crystal & case & theory & remark & vacancy migration barrier via a neighboring Ta atom [eV] \\
\hline
V_Ta in a-Ta$_{36}$Si$_{14}$N$_{50}$ & mean over sites & r2SCAN & not checked against measurements; a learned potential made the glass; only 1 site gave a value; sites were chosen for an easy hop of the host's atom & 1.01 \\
V_Ta in a-Ru$_{37}$Ta$_{37}$N$_{26}$ & mean over sites & PBEsol on r2SCAN geometries & not checked against measurements; a learned potential made the glass; only 2 sites gave a value; sites were chosen for an easy hop of the host's atom & 1.56 \\
V_Ta in a-Ta$_{50}$Si$_{20}$N$_{30}$ & mean over sites & PBEsol on r2SCAN geometries & not checked against measurements; a learned potential made the glass; sites were chosen for an easy hop of the host's atom & 1.72 \\
V_Ta in a-TaB$_2$ & mean over sites & r2SCAN & not checked against measurements; a learned potential made the glass; sites were chosen for an easy hop of the host's atom & 1.89 \\